According to r2SCAN ΔSCF, the metal atom (of those within 4 Å) whose 1s level changes most at interstitial H (charge +1) in amorphous InGaZnO4 of low density (5.53 g/cm³) (remark: not checked against measurements; a learned potential made the glass; without the cell's charged background, about 0.2 eV higher per unit of positive charge; some sites aren't minima in HSE06; some sites include a lasting rearrangement of the glass) has an avg. ΔBE(Zn 2p) (13 Zn sites, vs. mean Zn BE of the defect-free film) of 0.32 eV, a lowest Zn 2p binding energy shift among 13 Zn sites with respect to the Zn average in the defect-free film of -0.25 eV and a highest zinc 2p binding-energy shift among the 13 sites occupied by zinc, with that element's mean in the defect-free film taken as zero of 0.64 eV.